TiMnO4 (P2/c), (001) surface, 7.3 Å film by LDA (remark: not the ground state) -> EA 6.29 eV
FeSr$_3$N$_3$ (P6$_3$/m, no. 176), point defect V$_{Fe}$ (q = 0), 28-atom cell by WC -> D(E) averaged from about 0.4 eV below to about 0.4 eV above E$_F$ 0.503 states/eV per atom, spin polarization near the Fermi level 11.29 %, total magnetization of the cell 1.656 μ_B, largest local magnetic moment (spin contribution) 1.396 μ_B
La3Au3As2PH3 (R3) by PBEsol -> transverse sound velocity v$_t$ of the polycrystalline aggregate 2.307 km/s, Debye temperature from elastic wave velocities 293.1 K
TaSr$_3$LiO$_6$ (R$\bar{3}$c, no. 167), point defect V$_{Sr}$ (q = 0), 44-atom cell, from the pure elements by PBEsol -> formation energy E$_f$ 8.53 eV
SnCd$_4$S$_3$Te$_2$ (R3m, no. 160) by r2SCAN -> E$_{form}$ -0.51 eV per atom
Ga$_2$GeTe (I$\bar{4}$2d, no. 122) by HSEsol -> electron band mass 0.05 m_e
YTiIr2Al (I-4m2) by rSCAN -> D(E) averaged from about 0.4 eV below to about 0.4 eV above E$_F$ 0.692 states/eV per atom
CuNiZr$_2$ (P2$_1$/m, no. 11), (010) surface plane, 4.1 Å film by BLYP -> electron work function 3.15 eV
Sr4Pt2Au (R-3m), (0001) surface, 8.5 Å film by PBEsol -> electron work function 2.54 eV
PtS$_2$ (Fd$\bar{3}$m, no. 227), (001) surface plane, 5.0 Å film by r2SCAN -> electron work function 5.79 eV
Fe3RhCo2 (P4/mmm), (110) surface, 8.1 Å film by PBEsol -> calculated VBM–CBM gap 0.00 eV
Al7As6Sb (R3m), neutral As vacancy (site 6 of 6), 42-atom cell, from the pure elements by r²SCAN+D4 (remark: doubtful: it includes the strain energy of another functional's geometry) -> formation energy E$_f$ 4.36 eV